First-principles data

Within Eliashberg theory (on r2SCAN's linear response, with PBEsol's spin-orbit correction), yttrium tantalum carbide (YTaC2) [R-3m, No. 166] is found to have a product of λ and the phonons' mean square energy in r2SCAN, with any correction for spin-orbit coupling of 523 meV² and a logarithmic mean energy of the phonons that couple of 21.5 meV.
Within HSE06 hybrid DFT, thortveitite-type Cd2As2O7 is found to have a formation energy of -1.31 eV per atom.
Within r2SCAN+rVV10, Ag3TeSe4 [Cmmm, No. 65] is found to have a mean ε2 of the transitions between bands from 800 to 2500 nm of 34.2, a mean absorption of a small sphere in water from 700 to 1350 nm of 4.6 μm² per μm³ and a mean absorption of a small sphere in water from 400 to 700 nm of 17.0 μm² per μm³.
Within r2SCAN meta-GGA, a (010) slab of iron cobalt boride (Fe2CoB2) [Cmmm, No. 65] is found to have a surface energy of 2.71 J/m².